DFT results

## gas-phase dissociative ionization e⁻ + GeH2(tBu) → GeH(tBu)⁺ + H + 2 e⁻
r2SCAN-D4//ωB97X-D3(BJ) results
remark: not checked against measurements
thermochemical onset at 0 K: 10.15 eV